DFT results

Q: What does PBEsol + Landauer transport give for Ti at the Σ3 (112)[1-10] symmetric tilt grain boundary (coherent twin) in bcc Mo (substituting for Mo, 1.37 solute atoms per nm²) (remark: the same calculation in r2SCAN missed its lab check on pure metals' clean boundaries; the solute hardly binds there; the solute's site lies off the boundary plane; may not be converged)?
A: The ΔRA relative to the clean boundary is 0.044 fΩ m², the resistance–area product (RA) is 0.692 fΩ m², the mean electron reflection probability is 46.2 % and the areal Landauer conductance is 0.6676 ×10¹⁵ S/m².

Task: estimate the r²SCAN+rVV10 result for a substrate-free ultrathin film of anatase-type TiO2 (parent space group I41/amd, (001) orientation, 6 cation layers) (under -2% biaxial strain, clean surfaces) (remark: not checked against measurements; the k-mesh can miss a band edge).
Answer: electron affinity from the bulk CBM, averaged over both surfaces 4.64 eV

Task: estimate the B2GP-PLYP-D3(BJ)//ωB97X-D3(BJ) result for gaseous WOCl4(PMe3) (name: tetrachlorooxo(trimethylphosphine)tungsten) (remark: not checked against measurements).
Answer: vertical ionization energy 9.61 eV, ionization energy (adiabatic, cation in loosely held pieces) 8.52 eV, vertical first electron affinity 2.67 eV, electron affinity (adiabatic) 3.09 eV and E(neutral) − E(anion) at the anion's equilibrium geometry 3.35 eV

Task: estimate the HSE06 on r²SCAN+rVV10 geometries result for a rutile TiO2 supercell (8 formula units) with 1 Al substituting for Ti and 1 F for O (most stable candidate in the search, (101) layer of P1 symmetry locked in plane to the MoO2 lattice) (remark: not checked against measurements; for one orientation of the dopants).
Answer: calculated bandgap energy 3.81 eV

Task: estimate the DD-RSH-CAM result for a substitutional Mn impurity at the Si site in β-Si3N4 (remark: this method missed its lab check).
Answer: lowest stable defect charge state -2 e

Q: What does HISS give for a Zn vacancy adjacent to interstitial H in InGaZnO4 in P2/m, No. 10 (cation-ordered cell, M = 1 μB at charge 0, M = 0 μB at charge -1) (remark: one charge is never the lowest (negative U); this method missed its lab check)?
A: The (0/1-) defect level above the top of the valence band is 1.35 eV and the (0/1-) defect level below the bottom of the conduction band is 2.70 eV.

Task: estimate the hybrid DFT (HSE06) result for a substitutional Ti impurity at the Ga site adjacent to a Ga vacancy in beta-Ga2O3 (charge 0, spin 1, on the Ga site with 4 O at a mean 1.84 Å and the Ga site with 4 O at a mean 1.84 Å, about C2h symmetry, nucleus: Ga with 4 O at 1.83 to 1.86 Å, 4.28 Å from the atom with the most spin, mean of 2 alike) (remark: the isotropic part lacks core polarization).
Answer: ⁶⁹Ga principal hyperfine coupling constant (smallest in magnitude) -1.71 MHz, ⁶⁹Ga A-tensor eigenvalue of intermediate magnitude -2.11 MHz and largest-magnitude principal value of the ⁶⁹Ga hyperfine tensor -2.22 MHz

Task: estimate the scalar-relativistic ωB97M-V result for a single gas-phase pair of neutral Fe and Rh atoms (state: lowest found, energy reference: free atoms) (remark: not checked against measurements).
Answer: two-body interaction energy at 1.2 Å separation 37.79 eV, two-body interaction energy at 1.3 Å separation 22.36 eV, two-body interaction energy at 1.4 Å separation 13.37 eV, two-body interaction energy at 1.5 Å separation 7.288 eV, two-body interaction energy at 1.6 Å separation 3.573 eV and two-body interaction energy at 1.8 Å separation -0.240 eV

Task: estimate the rev-vdW-DF2 result for H2 on Cl/Rh(111) at an Cl precoverage of 7.0 atoms/nm² (1.01 nm² of surface per periodic cell).
Answer: intramolecular H–H bond length of the adsorbed species 0.75 Å

Task: estimate the harmonic transition-state theory on optB88-vdW//rev-vdW-DF2 result for COH(ads) → CO(ads) + H(ads) on hexagonal MoSi2(10-11) (Si termination) (remark: the same calculation in rev-vdW-DF2 missed its lab check on barriers).
Answer: log10 of the rate constant of the forward reaction in s⁻¹ at 200 °C 6.2, log10 of the rate constant of the forward reaction in s⁻¹ at 300 °C 7.4, log10 of the rate constant of the forward reaction in s⁻¹ at 400 °C 8.2 and base-10 logarithm of the per-site reverse rate constant in s⁻¹ at 300 °C and unit coverages -2.9

Task: estimate the r²SCAN ΔSCF on r²SCAN+rVV10 geometries result for a surface O atom (bonded to Si, and to B of the adsorbate; 0.9 Å below the adsorbate-free surface's top heavy atom) beside reacted BF3 (split into BF2 (on O) and F (on Si)) on dried amorphous SiO2, with strained, exposed Si and 1.4 free OH per nm² (coverage 0.69 per nm²) (remark: its lab check passed, but had no case like this; one small patch, and a learned potential made the glass; the surface is metastable, as it has a lower form; other products may be lower).
Answer: BE(O 1s) relative to E_vac of the surface prior to adsorption (single-line experimental calibration) 538.98 eV, ΔBE(O 1s) vs. the substrate peak 0.82 eV, O 1s initial-state shift vs. the substrate line 0.44 eV and O 1s final-state shift vs. the substrate line 0.38 eV

Q: What does DFT (r2SCAN) give for polar orthorhombic (Pca21) HfO2 with Si on 6.25% of the cation sites (epitaxially strained to the (111) plane of the polar phase at +1% biaxial strain, in its own lowest-energy orientation, single Hf30Si2O64 SQS) (remark: not checked against measurements)?
A: The short lattice constant of the pseudocubic cell is 5.014 Å, the length of the middle pseudocubic axis is 5.036 Å and the longest pseudocubic lattice constant is 5.331 Å.

Task: estimate the r²SCAN with a full core hole result for an O atom (neighbours Ga at 1.91 Å (which has 4 O), Zn at 1.97 Å (5 O), Zn at 2.05 Å (4 O), Zn at 2.10 Å (4 O)) in amorphous In-Ga-Zn-O (In:Ga:Zn = 1:2:1) (defect-free quenched configuration #2, spectral broadening 1 eV, measured ZnO peak used as the energy calibration standard) (remark: not checked against measurements; a learned potential made the glass).
Answer: O K-edge absorption intensity at the top of peak 1 of 3 (as a cross section) 1.17 Mb, maximum cross-section σ_max of O K-edge absorption peak 2 of 3 1.01 Mb and absolute height of the 3rd of 3 oxygen K-edge absorption peaks 0.44 Mb

Q: What does transition-state theory on optB88-vdW//r²SCAN+rVV10 give for the reaction [C6H5N]H* + Ru(EtCp)(dmpd) → [C6H5N]Ru(EtCp)* + Hdmpd (Ru(EtCp)(dmpd) = (2,4-dimethylpentadienyl)(ethylcyclopentadienyl)ruthenium) at a full inhibitor layer of aniline (bound by aniline → C6H6N* + ½ H2; 4.5 per nm²), less one molecule per cell, on bare (100) face of TiN (supercell area 1.78 nm², p_gas = 10 Pa) (remark: not checked against measurements; from a constrained structure, not a true saddle; its electronic state is in doubt; with estimated vibrations)?
A: The lg(k/s⁻¹) for the reaction starting from the adsorbed state, 250 °C is -31.7.

Q: What does RPBE//r²SCAN+rVV10 give for the reaction BuNH2 → C4H10N* + H* (by N-H scission; BuNH2 = butylamine) on bare Cu(111) (0.88 nm² cell) (remark: r2SCAN+rVV10 missed its lab check on barriers)?
A: The ΔE‡ (from the adsorbed state) is 1.66 eV and the apparent barrier (transition state vs. separated reactants) is 1.74 eV.

Q: What does DFT-PBEsol give for the step along [0001] on the (10-10) surface of Ru in P63/mmc (unreconstructed, terrace ending in a close pair of planes, one layer high, from the vicinal (3-1-20) surface with terraces 6.7 Å wide, second lowest-energy edge termination in PBEsol, whose least coordinated atom is Ru with 5 neighbours) (remark: the same calculation in r2SCAN+rVV10 missed its lab check)?
A: The E_step per period along the step is 1198 meV and the step formation energy β per unit length is 282.9 meV/Å.

Task: estimate the ωB97M-V/SMD//B3LYP-D4 with no outer waters and a literature proton hydration energy result for the acid dissociation [Ru(C2H4NO2)(H2O)4]²⁺ ⇌ [Ru(C2H4NO2)(OH)(H2O)3]⁺ + H⁺ in water (ligand, in any protonation state: glycinate) (remark: this method missed its lab check; the method's mean absolute error on like measurements is 4.1 log units).
Answer: pKa (25 °C) -3.4 and standard-state reaction Gibbs free energy (25 °C) -19.4 kJ mol⁻¹

Q: What does r²SCAN+rVV10//rev-vdW-DF2 give for Al(C2H5)I* → Al(C2H5)* + I* on Al/Sc-terminated Al3Sc(111) (remark: the same calculation in rev-vdW-DF2 missed its lab check)?
A: The intrinsic activation energy of the surface step, from the adsorbed reactant is 0.02 eV.

Task: estimate the scalar-relativistic r²SCAN result for a single gas-phase pair of neutral Be and Lu atoms (most stable electronic state found within the spin-unrestricted approach).
Answer: ⟨S**2⟩ at r = 1 Å 0.77, ⟨S**2⟩ at r = 1.1 Å 0.77, ⟨S**2⟩ at r = 1.2 Å 0.79, ⟨S**2⟩ at r = 1.3 Å 0.82, ⟨S**2⟩ at r = 1.4 Å 0.86 and ⟨S**2⟩ at r = 1.5 Å 0.89

Task: estimate the ωB97X-D3(BJ) result for the reactant complex of the gas-phase reaction MoOF4 + B(OH)(OSiH3)2 → MoO(OB(OSiH3)2)F3 + HF (singlet; second reactant: a molecular model of boron's hydroxyl; surface modeled: silica).
Answer: Mo-F bond length (bond that breaks during the reaction) 1.85 Å, Mayer bond order of the Mo–F bond broken in the reaction 0.89, H-O bond length (bond that breaks during the reaction) 0.97 Å, Mayer bond order of the H–O bond broken in the reaction 0.87, Mo–O separation for the bond created by the reaction 2.40 Å and Mayer bond order of the Mo–O bond formed in the reaction 0.20

Q: What does transition-state theory on rev-vdW-DF2//r²SCAN+rVV10 give for the reaction O-H* + Hf(NMe2)4 → O-Hf(NMe2)3* + HNMe2 (Hf(NMe2)4 = tetrakis(dimethylamido)hafnium) at a full inhibitor layer of trimethoxy(phenyl)silane (bound by SiPh(OMe)3 + H* → SiC8H11O2* + CH4O; 2.5 per nm²) on amorphous HfO2 with 6.7 OH per nm² (1.19 nm² cell, gas at 10 Pa) (remark: not checked against measurements; from a constrained structure, not a true saddle; one patch of a glass that a learned potential made; with estimated vibrations)?
A: The lg(k/s⁻¹) for the reaction starting from the adsorbed state, 250 °C is -34.4.

Q: What does rev-vdW-DF2//r²SCAN+rVV10 give for the reaction O-H* + HfCpCl3 → O-HfCl3* + CpH (HfCpCl3 = trichloro(cyclopentadienyl)hafnium) on amorphous WO3 with an OH density of 4.1 nm⁻², as a model of native W oxide (cell footprint 1.46 nm²) (remark: r2SCAN+rVV10 missed its lab check on barriers; one patch of a glass that a learned potential made)?
A: The ΔE‡ (from the adsorbed state) is 0.86 eV and the apparent barrier (transition state vs. separated reactants) is -0.14 eV.

Task: estimate the DFT (LDA) result for Mg,Mo-codoped polar orthorhombic ZrO2 (Pca2₁) with 3.12% Mg and 3.12% Mo on the cation sites (zero stress, single Zr30MgMoO64 SQS, single domain, axis 1 ∥ long axis, axis 3 ∥ P (fluorite reference)) (remark: not checked against measurements).
Answer: piezoelectric coefficient e33 -1.85 C m⁻², piezoelectric coefficient e31 -1.56 C m⁻², piezoelectric coefficient e32 -1.80 C m⁻², piezoelectric coefficient e15 -0.23 C m⁻² and piezoelectric coefficient e24 0.80 C m⁻²

Q: What does r²SCAN ΔSCF give for a substitutional Ga impurity at the Al site adjacent to interstitial H in sapphire (Al2O3) (charge -1, atom: Ga with 1 H at 1.58 Å and 6 O at 1.95 to 2.22 Å, part of the defect) (remark: such values missed their lab check, which had only other elements)?
A: The Ga 2p core-level shift with respect to Ga_Al in the 0 charge state is -0.87 eV, the Ga 2p initial-state CLS vs. Ga_Al (q = 0) is -0.62 eV and the final-state component of the Ga 2p CLS (vs. Ga_Al with q = 0) is -0.25 eV.

Q: What does r²SCAN-D4//ωB97X-D3(BJ) give for Cl⁻ formation from gaseous Zr(SiCl3)Cl3 by electron-induced ion-pair dissociation, leaving a rearranged Zr(SiCl3)Cl2⁺ fragment (remark: not checked against measurements)?
A: The 0 K thermochemical threshold energy is 7.92 eV.

Q: What does DFT-PBEsol give for a substitutional Sn dopant adjacent to a vacancy in C in Fd-3m, No. 227 (most stable configuration on the diffusion path) (remark: depends on the cell's size; the same calculation in r2SCAN missed its lab check)?
A: The ΔV_rel (q = -2, E_F = E_V) is 11.2 Å³ and the relaxation volume ΔV_rel of the -2 charge state, Fermi energy at the conduction band edge is 9.6 Å³.

Task: estimate the binary-encounter-Bethe (BEB) theory on Hartree-Fock orbitals with an ωB97M-V threshold result for gaseous CH2tBu (name: neopentyl radical) (remark: not checked against measurements).
Answer: total cross section for ionization by electron impact at 70 eV 13.3 Å², total cross section for ionization by electron impact at 100 eV 13.0 Å², total cross section for ionization by electron impact at 200 eV 10.3 Å², total cross section for ionization by electron impact at 500 eV 5.99 Å² and total cross section for ionization by electron impact at 1000 eV 3.62 Å²

Task: estimate the a collision-limit estimate on ωB97M(2)//PBE0-D3(BJ) with Lindemann falloff result for the gas-phase reaction cyclo[C(CH2CH3)CH2CH2CHCHCH] → cyclo[C(CH2)CH2CH2CHCHCH] + CH3 (remark: not checked against measurements).
Answer: decadic logarithm of the maximum rate coefficient in s⁻¹ at 300 °C in 100 Pa of N2 -7.9

Q: What does optB88-vdW//rev-vdW-DF2 give for the reaction Ti(CH3CH(CH2)CH3)CpCl2* + H* → TiCpCl2* + CH3CH(CH3)CH3* on Al-terminated Al3Ti(110) (remark: the same calculation in rev-vdW-DF2 missed its lab check)?
A: The energy barrier measured from the isolated adsorbed reactants is 0.70 eV.

Q: What does rev-vdW-DF2 give for a PtS2 bilayer with antiparallel layers shifting laterally from AbC AcB to AbC BaC stacking order (anion sites in capitals, lowest plane first, at a biaxial strain of +2%) (remark: not checked against measurements)?
A: The a (fixed at the monolayer value for the given strain) is 3.617 Å, the change in the electrostatic potential offset (upper vacuum plateau minus lower) is -210.3 mV, the half the magnitude of the change in 2D out-of-plane polarization on switching is 0.931 pC/m, the single-layer 2D elastic constant C11 is 81.7 N/m and the single-layer 2D elastic constant C12 is 18.2 N/m.

Q: What does HSE06 on r²SCAN geometries give for a Ga atom (bonded to 4 O; 2.55 Å from the defect) at interstitial H (charge -1; as H on metal; nearest metals Ga at 1.6 Å, Ga at 2.5 Å, Ga at 2.5 Å, In at 2.9 Å and Ga at 3.2 Å) in amorphous In-Ga oxide (In:Ga = 1:1) (remark: such values missed their lab check; a learned potential made the glass; usually not the lowest form at this charge)?
A: The ⁷¹Ga quadrupole coupling C_Q (eQV_zz/h) is 18.1 MHz.

Task: estimate the DFT-PBEsol result for the (11-20)-oriented 180° domain wall in ZnO with the wurtzite structure (inversion domain boundary of armchair type, -2% equibiaxial strain ⊥ c) (remark: not checked against measurements).
Answer: areal energy density of the domain wall 211.7 mJ/m², domain-wall migration barrier per unit area 170.3 mJ/m² and domain-to-domain polarization change, ΔP 188.1 μC cm⁻²